| formula | space group | case | theory | result |
|---|---|---|---|---|
| trigonal NbW3S3Se5 | No. 156 | at 1 GPa | GFN1-xTB (tight binding) | D(E) averaged from about 0.4 eV below to about 0.4 eV above E_F 0.354 states/eV per atom |
| orthorhombic Ca2Ir2Al | No. 71 | +1.5% uniaxial strain along [001] | r2SCAN+rVV10 | D(E) averaged from about 0.2 eV below to about 0.2 eV above E_F 0.429 states/eV per atom |
| rhombohedral VIn2AlO6 | No. 146 | - | DFT-LDA | calculated bandgap energy 0.00 eV |
| monoclinic ordered Ge0.2Si0.8C | No. 8 | on the lattice of SnSi4C5 | GGA-PBEsol | calculated bandgap energy 1.32 eV |
| Ta5Se4 | I4/m | - | GGA-PBEsol | D(E) averaged from about 0.2 eV below to about 0.2 eV above E_F 0.478 states/eV per atom |
| MnVSe3 | P21/m | +2.25% biaxial strain in the (001) plane | optB86b-vdW | D(E) averaged from about 0.2 eV below to about 0.2 eV above E_F 0.663 states/eV per atom; maximum site-projected spin moment 3.388 μB |
| tetragonal SrCrPO2 | No. 123 | at 4 GPa | PBEsol+DMFT | largest screened d-shell local moment in the paramagnetic phase 1.578 μB; max. d-shell μ_inst 2.310 μB; effective mass enhancement 3.090 |
| cubic TaCd12 | No. 204 | - | OFR2 | calculated bandgap energy 0.00 eV |
| orthorhombic NbWMo4 | No. 65 | - | GGA-PBEsol | incompressibility 272 GPa |
| orthorhombic RbZnAuTe2 | No. 67 | +1.2% biaxial strain in the (010) plane | HSE | volume per atom 34.9 Å^3/atom |
| Si5Ge2Sn3 | Imm2 | - | N12 | D(E) averaged from about 0.2 eV below to about 0.2 eV above E_F 0.037 states/eV per atom |
| rhombohedral As2O3 | No. 160 | -3% uniaxial strain along [1-100], other dimensions held | r2SCAN+D3(BJ) | average electron effective mass 1.23 m_e |